[MACE-MPA-0 (machine-learned potential)] FeCuC5N6O (I4mm), -0.8% biaxial strain in the (110) plane: mean atomic volume = 19.7 Å3/atom
[LAK] HfS (P6₃/mmc, No. 194): mean atomic volume = 17.3 Å3/atom
[DFT-PBEsol] Mg₃Hg₄Se₂Te₅ (R3m, No. 160): mean atomic volume = 32.0 Å3/atom
[DFT-HSE06] Rb₂LiAuH₆ (I4/mmm, No. 139), [100] axis strained uniaxially by +1%: mean atomic volume = 16.6 Å3/atom